Computed values

N₄TiZr₂(301) surface [Pnma] | DFT-r2SCAN (remark: may be polar) | surface energy 1.65 J/m2